First-principles data

At the DD-PBE0 + transition-state theory with r2SCAN prefactors level, an O vacancy holding two H in amorphous InGaZnO4 of low density (4.75 g/cm³) (mean over sites) (remark: a learned potential made the glass; not checked against measurements; a larger cell would probably lower r2SCAN's barrier at some sites) shows a log10 of the lowest-barrier hop's rate per second (charge 0, from two H on metals to H2, at 100 °C) of -5.2, a log10 of the lowest-barrier hop's rate per second (charge 0, from two H on metals to H2, at 250 °C) of 0.1 and a log10 of the lowest-barrier hop's rate per second (charge 0, from two H on metals to H2, at 400 °C) of 3.1.

According to HSE06 + transition-state theory with r2SCAN prefactors, hydrogen interstitial (H_i) in amorphous Ga-Zn oxide with Ga:Zn = 1:5 (average over sites) (remark: a learned potential made the glass; not checked against measurements) has a log10 of the lowest-barrier hop's rate per second (charge -1, H moves among the metals, at 100 °C) of 2.2, a log10 of the lowest-barrier hop's rate per second (charge -1, H moves among the metals, at 250 °C) of 5.4 and a log10 of the lowest-barrier hop's rate per second (charge -1, H moves among the metals, at 400 °C) of 7.1.

At the HISS + transition-state theory with r2SCAN prefactors level, substitutional hydrogen on an oxygen site, H_O, in amorphous indium gallium zinc oxide (In:Ga:Zn = 3:2:1) (average over sites) (remark: a learned potential made the glass; not checked against measurements; in r2SCAN it would probably ionise first at some sites) shows a log10 of the lowest-barrier hop's rate per second (charge +1, from H on metal to a hydroxyl, at 100 °C) of -5.8, a log10 of the lowest-barrier hop's rate per second (charge +1, from H on metal to a hydroxyl, at 250 °C) of -0.4 and a log10 of the lowest-barrier hop's rate per second (charge +1, from H on metal to a hydroxyl, at 400 °C) of 2.7.

According to DD-PBE0 + transition-state theory with r2SCAN prefactors, vacant O site in amorphous Ga–Zn oxide (Ga:Zn = 1:2) (average over sites) (remark: a learned potential made the glass; not checked against measurements; in r2SCAN it would probably ionise first at most sites; a larger cell would probably lower r2SCAN's barrier at some sites) has a log10 of the lowest-barrier hop's rate per second (charge 0, the vacancy moves, at 100 °C) of -9.7, a log10 of the lowest-barrier hop's rate per second (charge 0, the vacancy moves, at 250 °C) of -2.9 and a log10 of the lowest-barrier hop's rate per second (charge 0, the vacancy moves, at 400 °C) of 0.8.

At the HSE06 (relaxed in HSE06) + transition-state theory with r2SCAN prefactors level, V_O defect in amorphous In-Ga-Zn oxide, In/Ga/Zn = 4/2/3 (average over sites) (remark: a learned potential made the glass; not checked against measurements) shows a log10 of the lowest-barrier hop's rate per second (charge +2, the vacancy moves, at 100 °C) of 5.0, a log10 of the lowest-barrier hop's rate per second (charge +2, the vacancy moves, at 250 °C) of 7.4 and a log10 of the lowest-barrier hop's rate per second (charge +2, the vacancy moves, at 400 °C) of 8.6.

According to r2SCAN + transition-state theory, substitutional hydrogen on an oxygen site, H_O, in amorphous indium gallium zinc oxide (In:Ga:Zn = 1:1:4) (average over sites) (remark: a learned potential made the glass; not checked against measurements; in r2SCAN it would probably ionise first at some sites) has a log10 of the lowest-barrier hop's rate per second (charge +1, from H on metal to a hydroxyl, at 100 °C) of -2.5, a log10 of the lowest-barrier hop's rate per second (charge +1, from H on metal to a hydroxyl, at 250 °C) of 1.9 and a log10 of the lowest-barrier hop's rate per second (charge +1, from H on metal to a hydroxyl, at 400 °C) of 4.5.

According to r2SCAN + transition-state theory, a doubly H-occupied O vacancy in amorphous indium gallium oxide (In/Ga = 2/1) (average over sites) (remark: a learned potential made the glass; not checked against measurements; in r2SCAN it would probably ionise first at most sites) has a log10 of the lowest-barrier hop's rate per second (charge 0, H moves among the metals, at 100 °C) of 0.9, a log10 of the lowest-barrier hop's rate per second (charge 0, H moves among the metals, at 250 °C) of 4.4 and a log10 of the lowest-barrier hop's rate per second (charge 0, H moves among the metals, at 400 °C) of 6.4.

At the DD-PBE0 + transition-state theory with r2SCAN prefactors level, H2 as a molecular interstitial in an amorphous oxide with cation composition In:Ga = 3:1 (sites beside voids, averaged) (remark: a learned potential made the glass; not checked against measurements) shows a log10 of the lowest-barrier hop's rate per second (charge 0, H2 moves to another place, at 100 °C) of 2.1, a log10 of the lowest-barrier hop's rate per second (charge 0, H2 moves to another place, at 250 °C) of 5.1 and a log10 of the lowest-barrier hop's rate per second (charge 0, H2 moves to another place, at 400 °C) of 6.7.

At the HSE06 + transition-state theory with r2SCAN prefactors level, an O vacancy holding one H in amorphous In-Zn oxide (In:Zn = 1:5) (average over sites) (remark: a learned potential made the glass; not checked against measurements; in r2SCAN it would probably ionise first at some sites) shows a log10 of the lowest-barrier hop's rate per second (charge +1, from H on metal to a hydroxyl, at 100 °C) of -3.3, a log10 of the lowest-barrier hop's rate per second (charge +1, from H on metal to a hydroxyl, at 250 °C) of 1.4 and a log10 of the lowest-barrier hop's rate per second (charge +1, from H on metal to a hydroxyl, at 400 °C) of 4.1.

At the r2SCAN + transition-state theory level, V_O defect in amorphous In-Ga-Zn oxide, In/Ga/Zn = 10/1/1 (average over sites) (remark: a learned potential made the glass; not checked against measurements) shows a log10 of the lowest-barrier hop's rate per second (charge +2, the vacancy moves, at 100 °C) of 6.9, a log10 of the lowest-barrier hop's rate per second (charge +2, the vacancy moves, at 250 °C) of 8.7 and a log10 of the lowest-barrier hop's rate per second (charge +2, the vacancy moves, at 400 °C) of 9.6.

According to r2SCAN + transition-state theory, H2 as a molecular interstitial in an amorphous oxide with cation composition Ga:Zn = 5:1 (sites beside voids, averaged) (remark: a learned potential made the glass; not checked against measurements) has a log10 of the lowest-barrier hop's rate per second (charge 0, H2 moves to another place, at 100 °C) of -0.5, a log10 of the lowest-barrier hop's rate per second (charge 0, H2 moves to another place, at 250 °C) of 3.1 and a log10 of the lowest-barrier hop's rate per second (charge 0, H2 moves to another place, at 400 °C) of 5.1.

At the HSE06 (relaxed in HSE06) + transition-state theory with r2SCAN prefactors level, hydrogen interstitial defect in amorphous In-Ga-Zn oxide of metal composition In:Ga:Zn = 5:1:6 (average over sites) (remark: a learned potential made the glass; not checked against measurements; in r2SCAN it would probably ionise first at some sites) shows a log10 of the lowest-barrier hop's rate per second (charge -1, H moves among the metals, at 100 °C) of 2.6, a log10 of the lowest-barrier hop's rate per second (charge -1, H moves among the metals, at 250 °C) of 5.6 and a log10 of the lowest-barrier hop's rate per second (charge -1, H moves among the metals, at 400 °C) of 7.3.

According to DD-PBE0 + transition-state theory with r2SCAN prefactors, hydrogen interstitial (H_i) in amorphous In-Zn oxide with In:Zn = 2:1 (average over sites) (remark: a learned potential made the glass; not checked against measurements; only 9 of 32 sites gave a value; in r2SCAN it would probably ionise first at most sites; a larger cell would probably lower r2SCAN's barrier at most sites) has a log10 of the lowest-barrier hop's rate per second (charge -1, from H on metal to a hydroxyl, at 100 °C) of -2.3, a log10 of the lowest-barrier hop's rate per second (charge -1, from H on metal to a hydroxyl, at 250 °C) of 2.2 and a log10 of the lowest-barrier hop's rate per second (charge -1, from H on metal to a hydroxyl, at 400 °C) of 4.8.

At the HISS + transition-state theory with r2SCAN prefactors level, a doubly H-occupied O vacancy in amorphous indium gallium oxide (In/Ga = 1/5) (average over sites) (remark: a learned potential made the glass; not checked against measurements) shows a log10 of the lowest-barrier hop's rate per second (charge 0, H moves among the metals, at 100 °C) of -1.6, a log10 of the lowest-barrier hop's rate per second (charge 0, H moves among the metals, at 250 °C) of 2.6 and a log10 of the lowest-barrier hop's rate per second (charge 0, H moves among the metals, at 400 °C) of 4.9.

According to r2SCAN + transition-state theory, substitutional hydrogen on an oxygen site, H_O, in amorphous indium gallium zinc oxide (In:Ga:Zn = 1:1:2) (average over sites) (remark: a learned potential made the glass; not checked against measurements) has a log10 of the lowest-barrier hop's rate per second (charge +1, H moves among the metals, at 100 °C) of -9.9, a log10 of the lowest-barrier hop's rate per second (charge +1, H moves among the metals, at 250 °C) of -3.2 and a log10 of the lowest-barrier hop's rate per second (charge +1, H moves among the metals, at 400 °C) of 0.4.

At the HISS + transition-state theory with r2SCAN prefactors level, hydrogen interstitial defect in amorphous In-Ga-Zn oxide of metal composition In:Ga:Zn = 4:1:1 (average over sites) (remark: a learned potential made the glass; not checked against measurements; in r2SCAN it would probably ionise first at some sites) shows a log10 of the lowest-barrier hop's rate per second (charge -1, H moves among the metals, at 100 °C) of 0.1, a log10 of the lowest-barrier hop's rate per second (charge -1, H moves among the metals, at 250 °C) of 3.8 and a log10 of the lowest-barrier hop's rate per second (charge -1, H moves among the metals, at 400 °C) of 5.9.

At the DD-PBE0 + transition-state theory with r2SCAN prefactors level, an O vacancy holding two H in amorphous In-Ga oxide (In:Ga = 1:1) (mean over sites) (remark: a learned potential made the glass; not checked against measurements) shows a log10 of the lowest-barrier hop's rate per second (charge 0, H moves among the metals, at 100 °C) of -5.0, a log10 of the lowest-barrier hop's rate per second (charge 0, H moves among the metals, at 250 °C) of 0.2 and a log10 of the lowest-barrier hop's rate per second (charge 0, H moves among the metals, at 400 °C) of 3.1.

At the HSE06 (relaxed in HSE06) + transition-state theory with r2SCAN prefactors level, hydrogen interstitial (H_i) in amorphous Ga-Zn oxide with Ga:Zn = 1:1 (average over sites) (remark: a learned potential made the glass; not checked against measurements; in r2SCAN it would probably ionise first at some sites; a larger cell would probably lower r2SCAN's barrier at some sites) shows a log10 of the lowest-barrier hop's rate per second (charge -1, from H on metal to a hydroxyl, at 100 °C) of -4.1, a log10 of the lowest-barrier hop's rate per second (charge -1, from H on metal to a hydroxyl, at 250 °C) of 0.9 and a log10 of the lowest-barrier hop's rate per second (charge -1, from H on metal to a hydroxyl, at 400 °C) of 3.7.

At the HISS + transition-state theory with r2SCAN prefactors level, a-In2O3 with interstitial H (average over sites) (remark: a learned potential made the glass; not checked against measurements; in r2SCAN it would probably ionise first at most sites; a larger cell would probably lower r2SCAN's barrier at some sites) shows a log10 of the lowest-barrier hop's rate per second (charge -1, H moves among the metals, at 100 °C) of 1.7, a log10 of the lowest-barrier hop's rate per second (charge -1, H moves among the metals, at 250 °C) of 5.0 and a log10 of the lowest-barrier hop's rate per second (charge -1, H moves among the metals, at 400 °C) of 6.8.

At the DD-PBE0 + transition-state theory with r2SCAN prefactors level, an O vacancy holding two H in amorphous In-Ga-Zn oxide (In:Ga:Zn = 3:1:1) (mean over sites) (remark: a learned potential made the glass; not checked against measurements; a larger cell would probably lower r2SCAN's barrier at most sites) shows a log10 of the lowest-barrier hop's rate per second (charge 0, from two H on metals to H2, at 100 °C) of -1.8, a log10 of the lowest-barrier hop's rate per second (charge 0, from two H on metals to H2, at 250 °C) of 2.5 and a log10 of the lowest-barrier hop's rate per second (charge 0, from two H on metals to H2, at 400 °C) of 4.9.

According to HSE06 + transition-state theory with r2SCAN prefactors, interstitial H2 in a-InGaZnO with In:Ga:Zn = 5:1:3 (sites beside voids, averaged) (remark: a learned potential made the glass; not checked against measurements) has a log10 of the lowest-barrier hop's rate per second (charge 0, H2 moves to another place, at 100 °C) of -4.1, a log10 of the lowest-barrier hop's rate per second (charge 0, H2 moves to another place, at 250 °C) of 0.7 and a log10 of the lowest-barrier hop's rate per second (charge 0, H2 moves to another place, at 400 °C) of 3.3.

According to DD-PBE0 + transition-state theory with r2SCAN prefactors, H2 as a molecular interstitial in an amorphous oxide with cation composition In:Zn = 1:3 (sites beside voids, averaged) (remark: a learned potential made the glass; not checked against measurements) has a log10 of the lowest-barrier hop's rate per second (charge 0, from H2 to one H on metal and a hydroxyl, at 100 °C) of 8.0, a log10 of the lowest-barrier hop's rate per second (charge 0, from H2 to one H on metal and a hydroxyl, at 250 °C) of 9.2 and a log10 of the lowest-barrier hop's rate per second (charge 0, from H2 to one H on metal and a hydroxyl, at 400 °C) of 9.9.

According to HISS + transition-state theory with r2SCAN prefactors, an O vacancy occupied by two H in amorphous In-Ga-Zn oxide with In:Ga:Zn = 1:2:1 (average over sites) (remark: a learned potential made the glass; not checked against measurements) has a log10 of the lowest-barrier hop's rate per second (charge 0, H moves among the metals, at 100 °C) of 3.1, a log10 of the lowest-barrier hop's rate per second (charge 0, H moves among the metals, at 250 °C) of 5.8 and a log10 of the lowest-barrier hop's rate per second (charge 0, H moves among the metals, at 400 °C) of 7.4.

At the DD-PBE0 + transition-state theory with r2SCAN prefactors level, vacant O site in amorphous In–Ga oxide (In:Ga = 1:2) (average over sites) (remark: a learned potential made the glass; not checked against measurements) shows a log10 of the lowest-barrier hop's rate per second (charge +2, the vacancy moves, at 100 °C) of 3.1, a log10 of the lowest-barrier hop's rate per second (charge +2, the vacancy moves, at 250 °C) of 5.8 and a log10 of the lowest-barrier hop's rate per second (charge +2, the vacancy moves, at 400 °C) of 7.4.

According to HSE06 + transition-state theory with r2SCAN prefactors, interstitial H in amorphous In-Ga-Zn oxide (In:Ga:Zn = 1:3:6) (mean over sites) (remark: a learned potential made the glass; not checked against measurements; in r2SCAN it would probably ionise first at some sites) has a log10 of the lowest-barrier hop's rate per second (charge -1, H moves among the metals, at 100 °C) of 2.8, a log10 of the lowest-barrier hop's rate per second (charge -1, H moves among the metals, at 250 °C) of 5.7 and a log10 of the lowest-barrier hop's rate per second (charge -1, H moves among the metals, at 400 °C) of 7.4.

According to HISS + transition-state theory with r2SCAN prefactors, V_O defect in amorphous In-Ga-Zn oxide, In/Ga/Zn = 2/1/3 (average over sites) (remark: a learned potential made the glass; not checked against measurements) has a log10 of the lowest-barrier hop's rate per second (charge +2, the vacancy moves, at 100 °C) of 4.9, a log10 of the lowest-barrier hop's rate per second (charge +2, the vacancy moves, at 250 °C) of 7.2 and a log10 of the lowest-barrier hop's rate per second (charge +2, the vacancy moves, at 400 °C) of 8.4.

At the HSE06 + transition-state theory with r2SCAN prefactors level, substitutional hydrogen on an oxygen site, H_O, in amorphous indium tin zinc oxide (In:Sn:Zn = 3:1:2) (average over sites) (remark: a learned potential made the glass; not checked against measurements; in r2SCAN it would probably ionise first at some sites) shows a log10 of the lowest-barrier hop's rate per second (charge +1, from H on metal to a hydroxyl, at 100 °C) of -1.1, a log10 of the lowest-barrier hop's rate per second (charge +1, from H on metal to a hydroxyl, at 250 °C) of 3.0 and a log10 of the lowest-barrier hop's rate per second (charge +1, from H on metal to a hydroxyl, at 400 °C) of 5.3.

At the HISS + transition-state theory with r2SCAN prefactors level, hydrogen interstitial (H_i) in amorphous Ga-Zn oxide with Ga:Zn = 2:1 (average over sites) (remark: a learned potential made the glass; not checked against measurements) shows a log10 of the lowest-barrier hop's rate per second (charge +1, the proton moves to another O, at 100 °C) of 3.5, a log10 of the lowest-barrier hop's rate per second (charge +1, the proton moves to another O, at 250 °C) of 6.2 and a log10 of the lowest-barrier hop's rate per second (charge +1, the proton moves to another O, at 400 °C) of 7.7.

According to HISS + transition-state theory with r2SCAN prefactors, an O vacancy holding two H in amorphous In-Ga-Zn oxide (In:Ga:Zn = 1:3:2) (mean over sites) (remark: a learned potential made the glass; not checked against measurements) has a log10 of the lowest-barrier hop's rate per second (charge 0, from two H on metals to H2, at 100 °C) of -7.2, a log10 of the lowest-barrier hop's rate per second (charge 0, from two H on metals to H2, at 250 °C) of -1.2 and a log10 of the lowest-barrier hop's rate per second (charge 0, from two H on metals to H2, at 400 °C) of 2.1.

At the HSE06 + transition-state theory with r2SCAN prefactors level, substitutional hydrogen on an oxygen site, H_O, in amorphous indium gallium zinc oxide (In:Ga:Zn = 1:4:1) (average over sites) (remark: a learned potential made the glass; not checked against measurements) shows a log10 of the lowest-barrier hop's rate per second (charge +1, from H on metal to a hydroxyl, at 100 °C) of -3.6, a log10 of the lowest-barrier hop's rate per second (charge +1, from H on metal to a hydroxyl, at 250 °C) of 1.1 and a log10 of the lowest-barrier hop's rate per second (charge +1, from H on metal to a hydroxyl, at 400 °C) of 3.8.

According to HSE06 + transition-state theory with r2SCAN prefactors, an O vacancy holding one H in amorphous In-Zn oxide (In:Zn = 1:1) (average over sites) (remark: a learned potential made the glass; not checked against measurements; only 9 of 21 sites gave a value; in r2SCAN it would probably ionise first at some sites) has a log10 of the lowest-barrier hop's rate per second (charge +1, H moves among the metals, at 100 °C) of -5.4, a log10 of the lowest-barrier hop's rate per second (charge +1, H moves among the metals, at 250 °C) of 0.0 and a log10 of the lowest-barrier hop's rate per second (charge +1, H moves among the metals, at 400 °C) of 3.0.

At the r2SCAN + transition-state theory level, an interstitial H2 molecule in amorphous In-Zn oxide (In:Zn = 1:2) (mean over sites beside voids) (remark: a learned potential made the glass; not checked against measurements) shows a log10 of the lowest-barrier hop's rate per second (charge 0, H2 moves to another place, at 100 °C) of -2.8, a log10 of the lowest-barrier hop's rate per second (charge 0, H2 moves to another place, at 250 °C) of 1.6 and a log10 of the lowest-barrier hop's rate per second (charge 0, H2 moves to another place, at 400 °C) of 4.0.